{"formula": "Y12Rh6In", "sg": "Im-3", "xc": "r2SCAN", "field gradient Vzz (Y) [×10²¹ V/m²]": 3.81, "field gradient's asymmetry (Y)": 0.68, "field gradient Vzz (Rh) [×10²¹ V/m²]": -6.49, "field gradient's asymmetry (Rh)": 0.68, "field gradient Vzz (In) [×10²¹ V/m²]": 0.00}
{"formula": "Y2NiAg", "sg": "P4/mmm", "xc": "r2SCAN", "field gradient Vzz (Ag) [×10²¹ V/m²]": -1.31, "field gradient's asymmetry (Ag)": 0.00}
{"formula": "NaUO2F2", "sg": "P2_1/c", "xc": "r2SCAN+U", "field gradient Vzz (Na) [×10²¹ V/m²]": -0.41, "field gradient's asymmetry (Na)": 0.18, "quadrupole coupling size (Na) [MHz]": 1.03, "highest NQR line (Na) [MHz]": 0.519}
{"formula": "NaAgCu2Cl4", "sg": "I-42m", "xc": "r2SCAN", "field gradient Vzz (Cu) [×10²¹ V/m²]": 1.24, "field gradient's asymmetry (Cu)": 0.00, "quadrupole coupling size (Cu) [MHz]": 6.62, "highest NQR line (Cu) [MHz]": 3.31, "field gradient Vzz (Cl) [×10²¹ V/m²]": -6.88, "field gradient's asymmetry (Cl)": 0.31}